r2SCAN+rVV10 run on trigonal Li₃Ta₄S₈ in P-3m1, trigonal finished: crystal density = 6.81 g/cm³, cohesive energy per atom = 5.61 eV/atom, DOS at the Fermi level = 0.174 per eV per atom
r2SCAN run on monoclinic MgSc₂S₄ in C2/m, monoclinic finished: crystal density = 2.99 g/cm³, ΔE vs. competing phases = 69 meV/atom, cohesive energy per atom = 5.08 eV/atom
r2SCAN+rVV10 run on monoclinic La₂WO₅(O₂) in P2₁/c, monoclinic finished: crystal density = 7.27 g/cm³, ΔE vs. competing phases = 79 meV/atom, cohesive energy per atom = 6.59 eV/atom
r2SCAN run on monoclinic CaCuNiTe₃ in Pm, monoclinic finished: crystal density = 5.55 g/cm³, ΔE vs. competing phases = 82 meV/atom, cohesive energy per atom = 3.58 eV/atom, DOS at the Fermi level = 0.39 per eV per atom
r2SCAN run on orthorhombic Mn₄OsIrPd₄ in Amm2, orthorhombic finished: crystal density = 11.94 g/cm³, ΔE vs. competing phases = 283 meV/atom, cohesive energy per atom = 4.63 eV/atom, DOS at the Fermi level = 0.62 per eV per atom
r2SCAN+U run on tetragonal CaCrO₂ in P4/mmm, tetragonal finished: crystal density = 4.25 g/cm³, ΔE vs. competing phases = 92 meV/atom
r2SCAN run on trigonal Sc₂Be₃SiC₄ in P-3m1, trigonal finished: crystal density = 3.41 g/cm³, ΔE vs. competing phases = -67 meV/atom, cohesive energy per atom = 5.99 eV/atom
r2SCAN+U+rVV10 run on triclinic MnRuO₃(SO₄) in P-1, triclinic finished: crystal density = 4.32 g/cm³, ΔE vs. competing phases = 62 meV/atom, DOS at the Fermi level = 0.10 per eV per atom
r2SCAN run on CrGa in Pnma finished: crystal density = 6.91 g/cm³, ΔE vs. competing phases = 77 meV/atom, cohesive energy per atom = 3.21 eV/atom, DOS at the Fermi level = 0.44 per eV per atom
r2SCAN+rVV10 run on SnOS in P-1 finished: crystal density = 5.17 g/cm³, ΔE vs. competing phases = 155 meV/atom, cohesive energy per atom = 4.21 eV/atom [observed: SnOS (phase not stated): density 5.31 g/cm³ (experimental, not X-ray)]
r2SCAN run on monoclinic Mn₂Rh₃O₇(OH) in P2₁/m, monoclinic finished: crystal density = 6.46 g/cm³, ΔE vs. competing phases = 38 meV/atom, cohesive energy per atom = 4.74 eV/atom, DOS at the Fermi level = 0.09 per eV per atom
r2SCAN run on Ca5CAs2 in P21/c finished: crystal density = 2.96 g/cm³, ΔE vs. competing phases = 143 meV/atom, cohesive energy per atom = 3.76 eV/atom
r2SCAN run on orthorhombic Bi₂SnO₆ in Pna2₁, orthorhombic finished: crystal density = 8.44 g/cm³, ΔE vs. competing phases = 38 meV/atom, cohesive energy per atom = 4.09 eV/atom
r2SCAN run on CaLa2ZrSe6 in Pnnm finished: crystal density = 5.66 g/cm³, ΔE vs. competing phases = 119 meV/atom, cohesive energy per atom = 5.09 eV/atom
r2SCAN run on trigonal HfNbCu₂ in P3m1, trigonal finished: crystal density = 10.58 g/cm³, ΔE vs. competing phases = 108 meV/atom, cohesive energy per atom = 5.17 eV/atom, DOS at the Fermi level = 0.62 per eV per atom
r2SCAN+U+rVV10 run on monoclinic NaFe₂Cl₈ in C2/m, monoclinic finished: crystal density = 2.22 g/cm³, ΔE vs. competing phases = 111 meV/atom
r2SCAN+rVV10 run on Tl2Sb2S in R-3m finished: crystal density = 7.43 g/cm³, ΔE vs. competing phases = 25 meV/atom, cohesive energy per atom = 2.90 eV/atom, DOS at the Fermi level = 0.11 per eV per atom
r2SCAN run on trigonal AlGeO₃ in P-31m, trigonal finished: crystal density = 4.21 g/cm³, ΔE vs. competing phases = 19 meV/atom, cohesive energy per atom = 5.66 eV/atom
r2SCAN run on monoclinic RaRhCuH₆ in C2/m, monoclinic finished: crystal density = 5.82 g/cm³, ΔE vs. competing phases = -13 meV/atom, cohesive energy per atom = 3.12 eV/atom
r2SCAN run on CaF2-type PtGa₂ finished: crystal density = 10.63 g/cm³, ΔE vs. competing phases = -44 meV/atom, cohesive energy per atom = 4.42 eV/atom, DOS at the Fermi level = 0.36 per eV per atom
r2SCAN run on orthorhombic SrTiInSi₂ in Cmc2₁, orthorhombic finished: crystal density = 4.33 g/cm³, ΔE vs. competing phases = 276 meV/atom, cohesive energy per atom = 4.00 eV/atom, DOS at the Fermi level = 0.48 per eV per atom
r2SCAN+rVV10 run on Sr2PdO3 in Immm finished: crystal density = 6.13 g/cm³, ΔE vs. competing phases = -39 meV/atom, cohesive energy per atom = 5.15 eV/atom [observed: density 6.06 g/cm³ (X-ray density, X-ray powder diffraction)]
r2SCAN+rVV10 run on monoclinic HfZrSn₂O₆ in P2₁/c, monoclinic finished: crystal density = 7.25 g/cm³, ΔE vs. competing phases = 32 meV/atom, cohesive energy per atom = 6.52 eV/atom
r2SCAN+rVV10 run on triclinic Pt₂GaSe₅F in P-1, triclinic finished: crystal density = 7.89 g/cm³, ΔE vs. competing phases = 36 meV/atom, cohesive energy per atom = 4.12 eV/atom